compound	symmetry	system	functional	lowest zone-center optical phonon frequency (negative if imaginary) [cm-1]
Zn3CdS2Se2	R-3m	-	MACE-MPA-0 (machine-learned potential)	23.03
BiIrTi₆	Pm3̄	-	vdW-DF-C09	96.21
C₃H₃N₃S₃	P1̄	under 2 GPa pressure	HSE06+D3(BJ)	25.29
Pd₂PtV₃	P4/mmm	-	MACE-MPA-0 (machine-learned potential)	70.00